Calculated properties

Formula	Space group	Case	Theory	Remark	Result
tetragonal Ti$_5$Ta$_3$N$_4$	P4mm	O substitutional on N (site 4 of 4), site fraction 1/16	DFT (PBEsol)	-	average DOS within approximately ±0.4 eV of the Fermi level 0.733 states/eV per atom
hexagonal ScTe	P6$_3$/mmc	-	r²SCAN+SOC	-	average DOS within approximately ±0.4 eV of the Fermi level 0.661 states/eV per atom
orthorhombic CrIr$_3$Ru$_2$	Amm2	-	LAK	-	average DOS within approximately ±0.4 eV of the Fermi level 0.756 states/eV per atom
hexagonal LaPt$_4$Zn$_6$	P-6m2	Ag substitutional on Zn (11-fold site), site fraction 1/18	rev-vdW-DF2	-	average DOS within approximately ±0.4 eV of the Fermi level 0.368 states/eV per atom
rhombohedral TiCuAl$_5$	R3m	-	r²SCAN+D3(BJ)-ATM	-	average DOS within approximately ±0.4 eV of the Fermi level 0.547 states/eV per atom
trigonal Fe$_2$Co$_5$Ni$_3$	P3m1	-	hybrid DFT (HSE06)	-	average DOS within approximately ±0.4 eV of the Fermi level 0.385 states/eV per atom; spin polarisation of the electronic states near the Fermi level -48.11 %; maximum spin magnetic moment on a single atom 3.038 μ_B
ScNi2In	Fm-3m	Nb substituting for Sc, 12.5% Nb	DFT (r2SCAN)	-	average DOS within approximately ±0.4 eV of the Fermi level 0.661 states/eV per atom
η-carbide-type Ti$_4$Cu$_2$O	-	H substitutional on O, site fraction 1/4	hybrid DFT (HSE06)	-	average DOS within approximately ±0.4 eV of the Fermi level 0.348 states/eV per atom; spin polarisation of the electronic states near the Fermi level -5.44 %; total spin moment m$_s$ of the cell 10.44 μ_B; maximum spin magnetic moment on a single atom 0.526 μ_B
cubic V$_2$MoIr	Fm-3m	Zr substitutional on vanadium, site fraction 1/16	hybrid DFT (HSE06)	-	average DOS within approximately ±0.4 eV of the Fermi level 0.749 states/eV per atom
Bi2Te3-type In$_2$Te$_3$	R-3m	-	HSE06+D3(BJ)	-	average DOS within approximately ±0.4 eV of the Fermi level 0.193 states/eV per atom
monoclinic Co$_2$Pd$_2$Ni$_5$	C2/m	-	DFT (r2SCAN)	-	average DOS within approximately ±0.4 eV of the Fermi level 0.976 states/eV per atom; spin polarisation of the electronic states near the Fermi level -73.57 %; Voigt–Reuss–Hill shear modulus 82.21 GPa; Young's modulus (Voigt–Reuss–Hill average) 217.8 GPa; maximum spin magnetic moment on a single atom 2.088 μ_B; polycrystalline Poisson's ratio ν (Hill average) 0.325
tetragonal MgSc$_2$RuC	P4/mmm	-	DFT (PBEsol)	-	average DOS within approximately ±0.4 eV of the Fermi level 0.427 states/eV per atom
orthorhombic MoCoGe$_4$	Pmc2$_1$	-	hybrid DFT (HSE06)	-	average DOS within approximately ±0.4 eV of the Fermi level 0.267 states/eV per atom
La4Ge3	I-43d	neutral La vacancy, 28-atom cell	BLYP	doubtful	average DOS within approximately ±0.4 eV of the Fermi level 0.740 states/eV per atom
Co3PtAl4	P4/mmm	-	rev-vdW-DF2	-	average DOS within approximately ±0.4 eV of the Fermi level 0.486 states/eV per atom
tetragonal Ta$_6$Ir$_5$Ru$_3$Al$_2$	I4mm	-	rSCAN	-	average DOS within approximately ±0.4 eV of the Fermi level 0.655 states/eV per atom
rhombohedral SrInB$_2$O$_6$	R-3	Cd substitutional on In, site fraction 1/4	DFT (PBEsol)	-	average DOS within approximately ±0.4 eV of the Fermi level 0.465 states/eV per atom
trigonal Ag$_3$O	P-31m	-	DFT (r2SCAN)	-	average DOS within approximately ±0.4 eV of the Fermi level 0.165 states/eV per atom
tetragonal TiNb$_2$Ga$_4$	I4/mmm	-	mBEEF	-	average DOS within approximately ±0.4 eV of the Fermi level 0.395 states/eV per atom
monoclinic ordered W$_{0.25}$Mo$_{0.75}$	P2/m	Ta substitutional on W, site fraction 1/8	DFT (PBEsol)	-	average DOS within approximately ±0.4 eV of the Fermi level 0.600 states/eV per atom
tetragonal TaMnIr$_2$	P4/mmm	Fe substitutional on Ir, site fraction 1/16	DFT (r2SCAN)	-	average DOS within approximately ±0.4 eV of the Fermi level 0.548 states/eV per atom; spin polarisation of the electronic states near the Fermi level -30.98 %; total spin moment m$_s$ of the cell 31.29 μ_B; maximum spin magnetic moment on a single atom 3.673 μ_B
triclinic Ge$_2$SbS$_3$	P-1	-	mBEEF	-	average DOS within approximately ±0.4 eV of the Fermi level 0.189 states/eV per atom
trigonal Sr$_2$NiCu$_3$Si$_2$	P3m1	neutral Si antisite on the Cu site (site 1 of 3), supercell size: 32 atoms	HSE12	-	average DOS within approximately ±0.4 eV of the Fermi level 0.288 states/eV per atom
monoclinic Zr$_7$TaC$_4$N$_4$	Pm	Bi substitutional on Zr (site 3 of 7), site fraction 1/21	r²SCAN+SOC	-	average DOS within approximately ±0.4 eV of the Fermi level 0.281 states/eV per atom
tetragonal TaRh$_2$	I4$_1$/amd	-	HISS	-	average DOS within approximately ±0.4 eV of the Fermi level 0.360 states/eV per atom
monoclinic LaZr$_2$CrN$_4$	P2$_1$/m	O substitutional on N (next to 1 Cr), site fraction 1/16	hybrid DFT (HSE06)	-	average DOS within approximately ±0.4 eV of the Fermi level 0.274 states/eV per atom
triclinic HfTi$_4$N	P-1	vanadium substitutional on Ti (14-fold site), site fraction 1/24	DFT (r2SCAN)	-	average DOS within approximately ±0.4 eV of the Fermi level 0.841 states/eV per atom
NbPtNi4	F-43m	-	DFT-LDA	-	average DOS within approximately ±0.4 eV of the Fermi level 0.904 states/eV per atom
tetragonal HfCu$_4$Zn$_4$	I4/mmm	-	BLYP	-	average DOS within approximately ±0.4 eV of the Fermi level 0.359 states/eV per atom
tetragonal CuZnCr$_4$S$_8$	I-4m2	-	LDA (VWN)	-	average DOS within approximately ±0.4 eV of the Fermi level 0.371 states/eV per atom; spin polarisation of the electronic states near the Fermi level 73.76 %; maximum spin magnetic moment on a single atom 2.569 μ_B
V3TeSe5	Cm	-	rMS-RPBEl	-	average DOS within approximately ±0.4 eV of the Fermi level 0.525 states/eV per atom
LaAl	Cmcm	-	DFT-LDA	-	average DOS within approximately ±0.4 eV of the Fermi level 0.683 states/eV per atom